First-principles data

[r2SCAN] monoclinic RuCo2Ni2Al5(11-20) slab (Cm, #8), 6.1 Å thick film: work function = 4.9 eV
[HSE12s] tetragonal MnFe3Ni2(110) slab (P4mm, #99), 8.0 Å thick film: work function = 4.4 eV
[r²SCAN+D3(BJ)] hexagonal La6ZnBi2(10-10) slab (P-62m, #189), 7.5 Å thick film: work function = 2.6 eV
[LDA+SOC] Au2Ag3, thin film exposing the (0001) face, parent-cubic {111} orientation, with a thickness of about 12 Å: work function = 5.0 eV
[r2SCAN] tetragonal GdIr2Si2(100) slab (I4/mmm, #139), 4.0 Å thick film (remark: not the ground state): work function = 4.5 eV
[r2SCAN] Pd2AuCuSn4, (10-10) film, about 11 Å thick: work function = 4.4 eV
[HSE06] tetragonal MgHfBi(100) slab (P4/nmm, #129), 8.7 Å thick film: work function = 3.9 eV
[PBEsol] hexagonal Y3NiGa3Sn2(10-10) slab (P-62m, #189), 6.2 Å thick film: work function = 3.6 eV
[HSE06] tetragonal CoCu8(101) slab (I4/mmm, #139), 9.7 Å thick film: work function = 4.3 eV
[HSE06] trigonal Mg2Sc3Pd4(0001) slab (P-3m1, #164), 8.7 Å thick film: work function = 2.9 eV
[N12] monoclinic CeRuSn(010) slab (C2/m, #12), 9.5 Å thick film: work function = 3.3 eV
[HSE06] tetragonal V2Mo(110) slab (I4/mmm, #139), 12.8 Å thick film: work function = 4.8 eV